## Mg2Ba2As2O (I4/mmm, #139)
SCAN0 results
theoretical band gap: 1.79 eV